When C on O's site next to Mg on Hf's site in monoclinic HfO2 [P21/c] (charge 0, spin 1, on the O site with 3 Hf at a mean 2.08 Å, about C1 symmetry, nucleus: Hf with 6 O at 2.09 to 2.18 Å and 1 C at 2.34 Å, 2.34 Å from the atom with the most spin) is calculated with r2SCAN on HSE06 geometries (remark: the ground state is unsure), the net unpaired spin inside the atomic Voronoi polyhedron is 0.080 electrons.